Computed values

r2SCAN meta-GGA predicts that N on C's site next to interstitial H in 4H-SiC (P63mc) (on the quasi-cubic site of C, net spin 0 μB at charge +2 and 1 μB at charge +1) (remark: it has rearranged away from the named sites; one charge is never the lowest (negative U); the pair isn't bound at some charges) has a generalised configuration coordinate offset ΔQ between the +2 and +1 charge states of 1.77 amu^½ Å and a maximum displacement of any atom between the q = +2 and q = +1 geometries of 1.26 Å.
HSE06 hybrid DFT predicts that the carbon interstitial (C(i)) in m-HfO2 (net spin 0 μB at charge +4 and 1 μB at charge +3, in a metastable form at charge +4) (remark: one charge is never the lowest (negative U)) has a generalised configuration coordinate offset ΔQ between the +4 and +3 charge states of 3.22 amu^½ Å and a maximum displacement of any atom between the q = +4 and q = +3 geometries of 0.40 Å.
r2SCAN meta-GGA gives a fluorine–vacancy defect pair (F(i)–V(Ge)) in zinc blende Si0.5Ge0.5 (an ordered alloy, net spin 2 μB at charge -1 and 1 μB at charge -2) (remark: the spin is unsure; one charge would lose its carrier to a band) a generalised configuration coordinate offset ΔQ between the -1 and -2 charge states of 2.51 amu^½ Å and a maximum displacement of any atom between the q = -1 and q = -2 geometries of 0.13 Å.
HSE06 hybrid DFT predicts that phosphorus incorporated on the aluminum sublattice (PAl) in sapphire (Al2O3) (net spin 1 μB at charge -1 and 0 μB at charge -2) has a generalised configuration coordinate offset ΔQ between the -1 and -2 charge states of 3.11 amu^½ Å and a maximum displacement of any atom between the q = -1 and q = -2 geometries of 0.47 Å.
r2SCAN meta-GGA gives As on Si's site next to a vacancy of O in alpha-quartz SiO2 (P3221) (net spin 0 μB at charge +1 and 1 μB at charge 0, in a metastable form at charge +1) a generalised configuration coordinate offset ΔQ between the +1 and 0 charge states of 6.25 amu^½ Å and a maximum displacement of any atom between the q = +1 and q = 0 geometries of 0.54 Å.
HSE06 hybrid DFT gives vacant O site near the junction of GeO2 with the (001) surface of Ge (2.5 Å into the amorphous GeO2 from interface 2, at a site bonded to 2 Ge) (remark: one site in one model; one charge is only metastable; not converged with the cell's size; this method missed its lab check) a mass-weighted structural difference between the equilibrium geometries in charge states +2 and +1 of 7.6 amu^½ Å.
DD-r2SCAN gives the iridium interstitial (Ir(i)) in Si (net spin 0 μB at charge +1 and 1 μB at charge 0) (remark: the spin is unsure) a generalised configuration coordinate offset ΔQ between the +1 and 0 charge states of 1.98 amu^½ Å and a maximum displacement of any atom between the q = +1 and q = 0 geometries of 0.11 Å.
HSE06 hybrid DFT gives nitrogen incorporated on the oxygen sublattice (NO) in InGaZnO4 (P2/m, monoclinic) (with its cations ordered, on the O site with 3 In + 1 Zn neighbours at a mean 2.12 Å, net spin 1 μB at charge +4 and 2 μB at charge +3, in a metastable form at charge +3) (remark: it has rearranged away from the named sites; one charge is never the lowest (negative U); an unsure charge correction) a generalised configuration coordinate offset ΔQ between the +4 and +3 charge states of 4.52 amu^½ Å and a maximum displacement of any atom between the q = +4 and q = +3 geometries of 0.38 Å.
HSE06 hybrid DFT predicts that tungsten incorporated on the hafnium sublattice (WHf) in ordered Hf0.5Zr0.5O2 (Pc, monoclinic) (net spin 0 μB at charge +2 and 1 μB at charge +1) has a generalised configuration coordinate offset ΔQ between the +2 and +1 charge states of 1.90 amu^½ Å and a maximum displacement of any atom between the q = +2 and q = +1 geometries of 0.14 Å.
HSE06 hybrid DFT predicts that interstitial H near the interface of SiO2 on Si(001) (model 2) (7.3 Å into the Si from interface 1, bonded to 2 Si at charge +1, bonded to 1 Si at charge -1) (remark: one site in one model; its depth differs with its charge; this method missed its lab check; includes rebonding) has a mass-weighted structural difference between the equilibrium geometries in charge states +1 and -1 of 4.7 amu^½ Å.
HISS gives a hydrogen–calcium defect pair (H(i)–Ca(Ga)) in GaN (net spin 1 μB at charge +1 and 0 μB at charge 0) a generalised configuration coordinate offset ΔQ between the +1 and 0 charge states of 2.02 amu^½ Å and a maximum displacement of any atom between the q = +1 and q = 0 geometries of 0.14 Å.
HSE06 hybrid DFT gives Sb on Ge's site next to a vacancy of Ge in diamond-cubic Ge (Fd-3m) (net spin 1 μB at charge -2 and 0 μB at charge -3) (remark: less sure for a partly filled level; depends on the cell's size) a generalised configuration coordinate offset ΔQ between the -2 and -3 charge states of 1.49 amu^½ Å and a maximum displacement of any atom between the q = -2 and q = -3 geometries of 0.06 Å.
HSE06 hybrid DFT gives antimony incorporated on the nitrogen sublattice (SbN) in beta-Si3N4 (on the N site with 3 Si neighbours at a mean 1.74 Å, net spin 1 μB at charge +3 and 0 μB at charge +2, in a metastable form at charge +2) (remark: it has rearranged away from the named sites) a generalised configuration coordinate offset ΔQ between the +3 and +2 charge states of 2.08 amu^½ Å and a maximum displacement of any atom between the q = +3 and q = +2 geometries of 0.16 Å.
HISS predicts that Pd on Zn's site in wurtzite ZnO (P63mc) (net spin 3 μB at charge +1 and 2 μB at charge 0) has a generalised configuration coordinate offset ΔQ between the +1 and 0 charge states of 2.36 amu^½ Å and a maximum displacement of any atom between the q = +1 and q = 0 geometries of 0.20 Å.
r2SCAN meta-GGA predicts that arsenic incorporated on the oxygen sublattice (AsO) in monoclinic Ga2O3 (on the O site with 3 Ga neighbours at a mean 1.91 Å, net spin 0 μB at charge +3 and 1 μB at charge +2, in a metastable form at charge +3) (remark: it has rearranged away from the named sites; one charge is never the lowest (negative U)) has a generalised configuration coordinate offset ΔQ between the +3 and +2 charge states of 4.94 amu^½ Å and a maximum displacement of any atom between the q = +3 and q = +2 geometries of 0.42 Å.
HSE06 hybrid DFT gives a Ga vacancy near the interface of Al2O3 on GaN(0001) (0.8 Å into the GaN from interface 1, the Ga face, (0001), of GaN against Al2O3, at a site bonded to 3 N + 1 O) (remark: one site in one model; a metastable level; the defect moves or rebonds away from this site; includes a wider rearrangement of the stack; not converged with the cell's size; a broken-symmetry spin state; this method missed its lab check; includes rebonding) a mass-weighted structural difference between the equilibrium geometries in charge states +1 and 0 of 19.9 amu^½ Å.
HSE06 hybrid DFT gives extra O atom at an interstitial site near the amorphous HfO2/amorphous InGaZnO4 interface (0.5 Å into the amorphous HfO2 from interface 1, bonded to 1 O + 1 Zn at charge +2, bonded to 1 Hf + 1 In + 1 Zn at charge -2) (remark: one site in one model; one charge is only metastable; the glass itself may hold the carrier; its depth differs with its charge; this method missed its lab check; includes rebonding) a mass-weighted structural difference between the equilibrium geometries in charge states 0 and -1 of 14.9 amu^½ Å.
HSE06 hybrid DFT gives interstitial H near the interface of nitrided SiO2 on 4H-SiC(11-20) (3.8 Å into the amorphous SiO2 from interface 2, bonded to 1 N at charge +1, bonded to 1 Si at charge -1) (remark: one site in one model; one charge is only metastable; its depth differs with its charge; this method missed its lab check; includes rebonding) a mass-weighted structural difference between the equilibrium geometries in charge states +1 and 0 of 5.6 amu^½ Å.
HISS predicts that a substitutional hafnium impurity (HfC) in diamond (C) (net spin 0 μB at charge 0 and 1 μB at charge -1) has a generalised configuration coordinate offset ΔQ between the 0 and -1 charge states of 5.76 amu^½ Å and a maximum displacement of any atom between the q = 0 and q = -1 geometries of 0.40 Å.
HSE06 hybrid DFT gives chromium incorporated on the zirconium sublattice (CrZr) in monoclinic ZrO2 (net spin 3 μB at charge -1 and 4 μB at charge -2) a generalised configuration coordinate offset ΔQ between the -1 and -2 charge states of 6.23 amu^½ Å and a maximum displacement of any atom between the q = -1 and q = -2 geometries of 0.71 Å.
HSE06 hybrid DFT gives extra O atom at an interstitial site near the amorphous HfO2/amorphous InGaZn4O7 interface (1.2 Å into the amorphous HfO2 from interface 1, bonded to 2 O at charge +2, bonded to 2 Hf + 1 Zn at charge -2) (remark: one site in one model; a metastable level; the glass itself may hold the carrier; its depth differs with its charge; this method missed its lab check; includes rebonding) a mass-weighted structural difference between the equilibrium geometries in charge states +2 and +1 of 18.8 amu^½ Å.
DD-r2SCAN predicts that N on Al's site in wurtzite AlN (P63mc) (net spin 2 μB at charge -2 and 1 μB at charge -3, in a metastable form at charge -3) has a generalised configuration coordinate offset ΔQ between the -2 and -3 charge states of 2.58 amu^½ Å and a maximum displacement of any atom between the q = -2 and q = -3 geometries of 0.52 Å.